Formula  Symmetry  Method  Heat of formation [eV atom⁻¹]
LiNb₂O₅  No. 1  r²SCANh  -2.8